r2SCAN+rVV10 predicts that the reaction [C4H9S]* + HfCp2Cl2 → Cl* + [C4H9S]Hf(C5H5)2Cl (HfCp2Cl2 = dichlorobis(cyclopentadienyl)hafnium) at a full inhibitor layer of butanethiol (bound by BuSH → C4H9S* + ½ H2; 6.1 per nm²), less one molecule per cell, on clean (110) facet of W (cell footprint 1.48 nm²) (remark: not checked against measurements; from a constrained structure, not a true saddle; the reference layer relaxed to a lower form) has a saddle-point energy relative to the isolated reactants of 4.34 eV and an activation barrier from the adsorbed state of 4.97 eV.
HSE06-D3(BJ)//r2SCAN+rVV10 gives the reaction O-H* + HfCl4 → O-HfCl3* + HCl at a full inhibitor layer of imidazole (bound by imidazole + OH* → C3H3N2* + H2O; 3.3 per nm²) on amorphous HfO2 with 6.7 OH per nm² (1.19 nm² cell) (remark: not checked against measurements; an unconfirmed saddle; one patch of a glass that a learned potential made) a saddle-point energy relative to the isolated reactants of -1.20 eV, an activation barrier from the adsorbed state of 1.18 eV and a shift of the transition-state energy by the inhibitor, inhibited less uninhibited surface, each at its best site of 0.57 eV.
r2SCAN+rVV10 gives the reaction [C6H6N]* + InMe3 → Me* + [C6H6N]InMe2* (InMe3 = trimethylindium) at a full inhibitor layer of aniline (bound by aniline → C6H6N* + ½ H2; 4.5 per nm²), less one molecule per cell, on bare (100) face of TiN (cell footprint 1.78 nm²) (remark: not checked against measurements) a saddle-point energy relative to the isolated reactants of 0.11 eV, an activation barrier from the adsorbed state of 1.13 eV and an energy change of reaction from isolated reactants to adsorbed products of -0.63 eV.
ωB97M-V//r2SCAN+rVV10 gives the reaction O-H* + Ru(tmm)(CO)3 → O-Ru(CO)3(tmm·H)* (Ru(tmm)(CO)3 = tricarbonyl(trimethylenemethane)ruthenium) at a full inhibitor layer of (3-aminopropyl)triethoxysilane (bound by APTES + H* → SiC7H18NO2* + C2H6O; 0.7 per nm²) on amorphous SiO₂ with a methylated surface, used as a model of SiOCH, having 2.8 Si-CH₃ and 1.4 OH per square nanometer (cell footprint 1.45 nm²) (remark: not checked against measurements; one patch of a glass that a learned potential made; the slab may have a lower form) a saddle-point energy relative to the isolated reactants of 1.07 eV, an activation barrier from the adsorbed state of 1.78 eV, a shift of the transition-state energy by the inhibitor, inhibited less uninhibited surface, each at its best site of 0.43 eV and an energy change of reaction from isolated reactants to adsorbed products of -0.25 eV.
r2SCAN+rVV10 gives the reaction Ru(tmm)(CO)3 → Ru(CO)3* + tmm* (Ru(tmm)(CO)3 = tricarbonyl(trimethylenemethane)ruthenium) at a full inhibitor layer of 2,2,6,6-tetramethyl-3,5-heptanedione (enol) (bound by Hthd → C11H19O2* + ½ H2; 1.3 per nm²) on bare Cu(111) (1.48 nm² cell) (remark: not checked against measurements; a higher saddle may lie on the way; from a constrained structure, not a true saddle; the inhibitors move aside, over an unknown barrier; the top may be a constrained point on the way into the layer) a saddle-point energy relative to the isolated reactants of -0.26 eV and a shift of the transition-state energy by the inhibitor, inhibited less uninhibited surface, each at its best site of 0.27 eV.
r2SCAN+rVV10 predicts that the reaction Si(OH)(OtBu)3 → Si(OH)(OtBu)2* + OtBu* (Si(OH)(OtBu)3 = tris(tert-butoxy)(hydroxy)silane) at a full inhibitor layer of butanethiol (bound by BuSH → C4H9S* + ½ H2; 5.7 per nm²) on bare Ru(0001) (1.57 nm² cell) (remark: not checked against measurements; a surface atom is drawn up, over an unknown barrier; from a constrained structure, not a true saddle) has a saddle-point energy relative to the isolated reactants of 6.89 eV, an activation barrier from the adsorbed state of 7.64 eV and a shift of the transition-state energy by the inhibitor, inhibited less uninhibited surface, each at its best site of 8.32 eV.